First-principles data

With r²SCAN+rVV10, we obtain for La₆As₃TeSe₂ in C2/m a Re ε_r at 633 nm wavelength of 6.0 and an imaginary part of the relative permittivity at 633 nm of 1.3.

Calculations on ZnSc2Se4 in Fd-3m with r2SCAN yield a shear elastic modulus of 29.8 GPa, a Young's modulus E of 78.2 GPa, a Poisson ratio (ν) of 0.31, a ρ_calc of 4.70 g/cc, a bulk modulus B of 68.5 GPa and an elastic anisotropy (universal index) of 0.32.

In the lab, H2 (solid, P63/mmc) shows a bulk modulus of 0.2 GPa (isothermal). Calculations on H in P6₃/mmc with r²SCAN+rVV10 yield a slope of E_g versus pressure of -4497 meV/GPa, a calculated V(dE_g/dV) of 2.80 eV, a calculated hydrostatic deformation potential of the lowest direct gap (dE/d ln V) of 2.16 eV and a bulk modulus B of 0.6 GPa.

With r2SCAN, we obtain for Ba₂GaO₃F in P4/nmm a ⟨q_Bader⟩(Ba) of 1.58 e, a ⟨q_Bader⟩(Ga) of 1.90 e, a ⟨q_Bader⟩(O) of -1.39 e and a ⟨q_Bader⟩(F) of -0.87 e.

With r2SCAN, we obtain for NbRh₅Zn₂ in I4/mmm a ⟨q_Bader⟩(Nb) of 1.52 e, a ⟨q_Bader⟩(Rh) of -0.46 e and a ⟨q_Bader⟩(Zn) of 0.39 e.

Calculations on C₁₀H₇Cl₂NO in P1̄ with r²SCAN+rVV10 yield a bulk modulus B_0 of 13 GPa.

Calculations on MgRh4Ir3 in C2/m with r2SCAN yield an ω_p of 5.75 eV, an rms Fermi velocity ⟨v_F²⟩^(1/2) of 4.64 ×10⁵ m/s, a ρλ of 7.48 ×10⁻¹⁶ Ω m², a min. plasma freq. of 4.75 eV, a ħω_p (max) of 6.38 eV and a ρλ product along the best axis of 6.29 ×10⁻¹⁶ Ω m².

With r²SCAN+rVV10, we obtain for Tl₃Y₃HfS₈ in R3̄m an electron eff. mass (ab plane) of 0.45 m_e and a conduction-band effective mass along c of 3.6 m_e.

Calculations on Pb2LuAl3O8 in Pn-3m with r²SCAN+SOC yield an energy separation of the spin-split valence bands of 0.00 meV, a spin-splitting coefficient α_VB of 0.00 eV Å, a magnitude of the conduction-band spin splitting of 0.00 meV and a conduction-band spin-splitting coefficient α of 0.00 eV Å.

With r2SCAN, we obtain for RuIrO₄ in I4₁md an average on-site plus induced spin moment μ_s per Ru of 0.57 μB.

Calculations on Ba₅Ca₂Nb₃O₁₅ in I4/m with r2SCAN yield an EFG tensor eigenvalue V_zz for Ca of 1.23 ×10²¹ V/m², an EFG asymmetry parameter η at the Ca site of 0.26, a Ca quadrupolar coupling constant C_Q (absolute value) of 1.21 MHz and a highest-frequency Ca NQR line of 0.258 MHz.

With r2SCAN, we obtain for Y₆AgSi₂S₁₄ in P1 an energy above the ground-state hull of 20 meV atom⁻¹, a cohesive energy of 5.17 eV/atom and a ρ_calc of 3.96 g/cc.

With r²SCAN shifted to the HSE06 gap, we obtain for Na₂ZnB₂O₅ in C2/c a long-wavelength index of refraction of 1.55, an optical permittivity ε_opt of 2.39, a n at 589 nm of 1.56, a birefringence in the long-wavelength limit of 0.074, a refractive-index anisotropy at 589 nm of 0.077 and a ν_d of 60.

Calculations on K₂AgSnCl₈ in P1̄ with HSE06 yield a calculated band gap of 1.6 eV.

Calculations on C₁₃H₁₀CrO₅S in P1̄ with r²SCAN+rVV10 yield an electron occupation of the 3d subshell per chromium atom of 5.4, a normalized first moment of the occupied Cr 3d projected density of states about the VBM of -1.64 eV, an electron occupation of the 1s subshell per hydrogen atom of 0.6, a normalized first moment of the occupied H 1s projected density of states about the VBM of -6.19 eV, an electron occupation of the 2p subshell per carbon atom of 2.6 and a normalized first moment of the occupied C 2p projected density of states about the VBM of -5.58 eV.

With r2SCAN, we obtain for FePd4Ag in Pmmm an interband ε_2 at 0.5 eV of 51, an interband ε_2 at 0.75 eV of 45, an interband ε_2 at 1 eV of 38, an interband ε_2 at 1.25 eV of 36, an interband ε_2 at 1.5 eV of 36 and an interband ε_2 at 2 eV of 22.

Calculations on BaZn₃(CO₃)₄ in R32 with r2SCAN yield a ⟨q_Bader⟩(Ba) of 1.66 e, a ⟨q_Bader⟩(Zn) of 1.48 e, a ⟨q_Bader⟩(C) of 2.36 e and a ⟨q_Bader⟩(O) of -1.29 e.

With r2SCAN, we obtain for NpSi2 in I41/amd an interband ε_2 at 3 eV of 15 and an interband ε_2 at 5 eV of 11.

Calculations on Sc₄ZrAl₅ in P4/mmm with r2SCAN yield a ΔH_f of -0.4 eV/atom.

With r2SCAN, we obtain for Au₂PtIn in I4̄m2 an electron occupation of the 5d subshell per gold atom of 9.7, a normalized first moment of the occupied Au 5d projected density of states about E_F of -4.89 eV, an electron occupation of the 5d subshell per platinum atom of 9.2, a normalized first moment of the occupied Pt 5d projected density of states about E_F of -2.99 eV, an electron occupation of the 5s subshell per indium atom of 1.2 and a normalized first moment of the occupied In 5s projected density of states about E_F of -6.63 eV.

With r²SCAN+rVV10, we obtain for Ba3Nb2S7 in I4/mmm an electron occupation of the 5p subshell per barium atom of 6.0, a normalized first moment of the occupied Ba 5p projected density of states about E_F of -13.37 eV, an electron occupation of the 4d subshell per niobium atom of 4.1, an electron occupation of the 3p subshell per sulfur atom of 4.9 and a normalized first moment of the occupied S 3p projected density of states about E_F of -3.39 eV.

Calculations on CuSeO₄ in C2/c with HSE06 yield a calculated band gap of 3.9 eV.

With r2SCAN, we obtain for La₂Co₂SnC in Immm a bulk modulus B_0 of 88 GPa.

Calculations on Sr₂Pd₂Bi in C2/c with r²SCAN+rVV10 yield a mean interband ε″ (800–2500 nm) of 22.